Calculations on a Tl atom occupying an In lattice site (Tl_In) (3-fold site) in Ba2AgIn2 (No. 12) (1 of 12 replaced) with r2SCAN+D3(BJ) yield a substitution energy of 0.21 eV. Calculations on a Ga atom occupying a Sn lattice site (Ga_Sn) (14-fold site) in Nb4Sn3 (No. 139) (1 of 15 replaced) with r2SCAN+rVV10 (remark: doubtful) yield a substitution energy of -0.13 eV. With HSE06+D3(BJ), we obtain for an In atom occupying a Ti lattice site (In_Ti) in 1T-titanium(IV) telluride (1 of 9 replaced) (remark: doubtful: it includes the strain energy of another functional's geometry) a substitution energy of 2.55 eV. Calculations on an Ag atom occupying a Rh lattice site (Ag_Rh) in RhPdCuIn (No. 216) (1 of 8 replaced) with WC (remark: doubtful: it includes the strain energy of another functional's geometry) yield a substitution energy of 0.58 eV. With vdW-DF-cx, we obtain for Zn substituting for Al in Pb2AlTaO6 (R-3) (1 in 4) (remark: doubtful: it includes the strain energy of another functional's geometry) a substitution energy of 6.15 eV. Calculations on a Br atom occupying an O lattice site (Br_O) in inverse spinel ferrosoferric oxide (1 of 16 replaced) with r²SCAN yield a substitution energy of 3.14 eV. Calculations on a Cd atom occupying a Sn lattice site (Cd_Sn) in Ba5Al5Sn (No. 187) (1 of 4 replaced) with WC (remark: doubtful: it includes the strain energy of another functional's geometry) yield a substitution energy of 1.75 eV. Calculations on Bi substituting for Mg in wolframite-type MgWO4 (P2/c) (1 in 4) with optB88-vdW (remark: doubtful: it includes the strain energy of another functional's geometry) yield a substitution energy of 5.71 eV. With PBEsol, we obtain for a Pd atom occupying a Rh lattice site (Pd_Rh) (next to 2 Al and 10 Rh) in Rh7Al (No. 225) (1 of 28 replaced) a substitution energy of 0.13 eV. Calculations on a Sn atom occupying an In lattice site (Sn_In) (11-fold site) in CaPdIn5 (No. 123) (1 of 20 replaced) with PBEsol yield a substitution energy of 0.10 eV. Calculations on a Sn atom occupying a Bi lattice site (Sn_Bi) in NaBiZr2O6 (No. 146) (1 of 4 replaced) with PET-OMat-S (machine-learned potential) yield a substitution energy of 0.35 eV. With HSE06, we obtain for a Bi atom occupying a Pb lattice site (Bi_Pb) (site 2 of 3) in Pb3CdSnTe5 (No. 8) (1 of 9 replaced) a substitution energy of 0.95 eV. With PBEsol, we obtain for Ni substituting for Cu in YCu3Se3 (R-3) (1 in 12) (remark: doubtful) a substitution energy of 0.44 eV. Calculations on a Si atom occupying a Ge lattice site (Si_Ge) in Yb2SnGe2 (No. 127) (1 of 12 replaced) with SevenNet-l3i5 (machine-learned potential) yield a substitution energy of 0.35 eV. With PBEsol+D3(BJ), we obtain for a Bi atom occupying a Sr lattice site (Bi_Sr) (8-fold site) in Sr2GeO4 (strontium orthogermanate) (No. 14) (1 of 8 replaced) (remark: doubtful: it includes the strain energy of another functional's geometry) a substitution energy of 6.71 eV. With SCAN+rVV10, we obtain for a Br atom occupying a S lattice site (Br_S) (8-fold site) in Rb6HgS4 (No. 186) (1 of 16 replaced) (remark: doubtful: it includes the strain energy of another functional's geometry) a substitution energy of -0.22 eV.